First-principles data

pyrite-type GeN2, (110)-oriented surface, 6.6 Å thick | WC | electron work function: 4.94 eV
potassium hexafluorobromate (KBrF6) (R-3m, no. 166), (11-20)-oriented surface, 11.5 Å thick | HISS+SOC | calculated energy gap: 5.42 eV
As3 Sb1 Te4 Y8 (R-3m, no. 166), neutral tellurium monovacancy (site 1 of 2), 32-atom host supercell | r2SCAN meta-GGA | density of states within about 0.4 eV of the Fermi energy: 0.394 states/eV per atom
ordered In0.2Al0.8P0.2Sb0.8 (I-4, no. 82), (100)-oriented surface, 19.2 Å thick | DFT (PBEsol) | CBM depth below vacuum: 4.31 eV
Bi1 Mn1 O4, slab model of the (110) surface, ~8 Å thick, indexed on the ordered crystal's axes, outermost O replaced by S | r2SCAN meta-GGA | density of states within about 0.2 eV of the Fermi energy: 0.200 states/eV per atom | spin polarization ratio near the Fermi energy: 100 % | maximum atom-resolved spin moment: 2.468 μ_B
CdHg4Se3Te2 (Imm2) | PET-OMat-S (machine-learned potential) | bulk elastic modulus: 37 GPa
Na2 O4 Rb1 Sb1 (I-42m, no. 121), (100)-oriented surface, 5.9 Å thick | HSE06 hybrid DFT | calculated energy gap: 4.33 eV
ordered PbS0.5Se0.25Te0.25 (Pm, no. 6) | TASK | calculated maximum gap around the Fermi energy: 1.120 eV | calculated energy separation between the highest filled and lowest empty states: 1.120 eV